| Formula | Symmetry | Functional | Result | observed |
|---|---|---|---|---|
| ZnMnO3 | R-3 | r²SCAN | largest atom-resolved magnetic moment 2.52 Bohr magnetons; spontaneous magnetization 0.72 T | - |
| Cs$_{2}$KBP$_{2}$ | R-3m | r2SCAN+rVV10 | crystal density 3.24 g/cc; formation energy with respect to competing phases 44 meV atom⁻¹; energy of cohesion 3.18 eV per atom | - |
| FeO(OH) | Cmc21 | r2SCAN+U+rVV10 | largest atom-resolved magnetic moment 3.88 Bohr magnetons; spontaneous magnetization 0.00 T; energy advantage of parallel spin alignment over the best alternative arrangement -216 meV per magnetic atom | FeO(OH) (α (goethite), Pnma): ordered moment 4 μB (for Fe); FeO(OH) (α, goethite, Pnma): saturation magnetisation 0.0025 T (298 K, approximate, weak ferromagnetism of antiferromagnet) |
| Cs$_{2}$NaP$_{7}$ | P1 | DD-r2SCANH with spin-orbit coupling | energy by which the lowest direct gap exceeds the band gap with the DD-r2SCANH functional 0.05 eV | - |
| Y2CuO4 | I4/mmm | r²SCAN | volume per atom 12.3 Å^3/atom | - |
| cesium cadmium fluoride | #221 | HSEsol | calculated VBM–CBM gap 5.30 eV | - |
| LiAg$_{3}$ZnAl | I4/mmm | r²SCAN | magnetization M 0.00 μB per atom | - |
| ZrTlB | P-6m2 | r²SCAN | bulk modulus 114 GPa | - |